{"compound": "FrCdI3", "space_group": "Pm-3m", "method": "optPBE-vdW", "volume [Å³/atom]": 44.3}
{"compound": "KScSe2", "space_group": "R3m", "method": "DFT-PBEsol", "volume [Å³/atom]": 25.4}